First-principles data

Compound  Space group  Case  Functional  Result
V2FeGa  Ama2, no. 40  (110)-oriented surface, 9.3 Å thick film  DFT (LDA)  density of states within about 0.2 eV of the Fermi level 1.032 states/eV per atom
Co2Pd2Ni5  C2/m, no. 12  (100)-oriented surface, 5.1 Å thick film  PBEsol+SOC  density of states within about 0.2 eV of the Fermi level 1.685 states/eV per atom; largest spin moment on one atom 2.054 μB; largest orbital moment on one atom, in size 0.139 μB
ZrSnSe4  C2/m  sheet, 2 layers  DFT (LDA)  density of states within about 0.2 eV of the Fermi level 0.281 states/eV per atom
Zr2Si  I4/mmm  -  hybrid DFT (HSE06)  density of states within about 0.2 eV of the Fermi level 0.500 states/eV per atom